First-principles data

Task: estimate the MACE-MPA-0 (machine-learned potential) result for Ti2Pt2SiGe in P-4m2.
Answer: energy of mixing from TiPtGe and TiPtSi in the F-43m structure -1.772 meV/atom